Simulation summary

Task: estimate the r2SCAN-D4//PBE0-D3(BJ) result for the gas-phase reaction Pt(CO)3(SMe2) → Pt(CO)2(SMe2) + CO (remark: not checked against measurements).
Answer: bond dissociation enthalpy at 298 K 80.5 kJ/mol

Q: What does PBE0-D3(BJ) give for the gas-phase reaction InMe3(PH3) → InMe3 + PH3 (remark: this method missed its lab check)?
A: The bond dissociation enthalpy at 298 K is 31.8 kJ/mol and the reaction entropy at 298 K and 1 bar is 132 J/(mol K).

Task: estimate the ωB97M(2)//PBE0-D3(BJ) result for the gas-phase reaction RhH(PF3)4 → RhH(PF3)3 + PF3 (remark: not checked against measurements).
Answer: bond dissociation enthalpy at 298 K 139.6 kJ/mol

Task: estimate the PBE0-D3(BJ) result for the gas-phase reaction Ni(vtms)(CO)3 → Ni(CO)3 + SiMe3(vinyl) (vtms: vinyltrimethylsilane) (remark: this method missed its lab check).
Answer: bond dissociation enthalpy at 298 K 77.9 kJ/mol and reaction entropy at 298 K and 1 bar 179 J/(mol K)

Task: estimate the PBE0-D3(BJ) result for the gas-phase reaction W(CO)4 → W(CO)3 + CO (remark: this method missed its lab check).
Answer: bond dissociation enthalpy at 298 K 197.7 kJ/mol and reaction entropy at 298 K and 1 bar 147 J/(mol K)

Task: estimate the PBE0-D3(BJ) result for the gas-phase reaction ReO3Me → ReO3 + Me.
Answer: bond dissociation enthalpy at 298 K 335.6 kJ/mol and reaction entropy at 298 K and 1 bar 166 J/(mol K)

Task: estimate the CCSD(T)//PBE0-D3(BJ) result for the gas-phase reaction HfF(OMe)3 → HfF(OMe)2 + OMe (remark: not checked against measurements).
Answer: bond dissociation enthalpy at 298 K 503.9 kJ/mol

Q: What does ωB97M(2)//PBE0-D3(BJ) give for the gas-phase reaction Ag(hfac)(C2Me2) → Ag(hfac) + butyne (C2Me2: 2-butyne, butyne: 2-butyne, hfac: hexafluoroacetylacetonato) (remark: not checked against measurements)?
A: The bond dissociation enthalpy at 298 K is 115.9 kJ/mol.

Task: estimate the PBE0-D3(BJ) result for the gas-phase reaction PH → P + H.
Answer: bond dissociation enthalpy at 298 K 300.8 kJ/mol and reaction entropy at 298 K and 1 bar 82 J/(mol K)

Q: What does r2SCAN-D4//PBE0-D3(BJ) give for the gas-phase reaction MoOBr4 → MoBr4 + O (remark: not checked against measurements)?
A: The bond dissociation enthalpy at 298 K is 475.8 kJ/mol.

Task: estimate the CCSD(T)//PBE0-D3(BJ) result for the gas-phase reaction Pd(dmae)2 → Pd(dmae) + dmae (dmae: 2-dimethylaminoethoxo) (remark: not checked against measurements).
Answer: bond dissociation enthalpy at 298 K 443.7 kJ/mol

Task: estimate the ωB97M-V//PBE0-D3(BJ) result for the gas-phase reaction Pd(PMe3)2 → Pd(PMe3) + PMe3 (remark: not checked against measurements).
Answer: bond dissociation enthalpy at 298 K 147.5 kJ/mol, Gibbs energy of reaction at 298 K and 1 bar 103 kJ/mol, Gibbs energy of reaction at 500 K and 1 bar 69 kJ/mol and Gibbs energy of reaction at 700 K and 1 bar 36 kJ/mol